Within RPBE, the Hf vacancy on Si-terminated C49 HfSi2(021) (unreconstructed) (remark: the same calculation in r2SCAN missed its lab check on pure metals' adatoms; its lowest form is Si vacancy plus Hf vacancy plus Si adatom; a lower path may exist; a lower form of the defect may exist; another, rearranged cut of this plane is lower; this ideal face wouldn't be stable in equilibrium) is found to have a migration barrier counted from the lowest metastable state on its path (across [100]) of 3.11 eV and a saddle-point energy relative to the unreconstructed defect (across [100]) of 2.96 eV.

Within DFT-PBEsol, the Ni adatom on Al/Ni-terminated CsCl-type NiAl(211) (ideal cut) (remark: the same calculation in r2SCAN missed its lab check on pure metals' adatoms; its lowest form is Ni on Al's site plus Al adatom) is found to have a migration barrier counted from the lowest metastable state on its path (across [01-1]) of 0.51 eV.